Formula, Symmetry, System, Method, E_vac − E_F [eV]
Nb₉Ni₄Ge(100) slab, I4/mcm, Nb termination above Nb and 2 Ni, r²SCAN, 3.31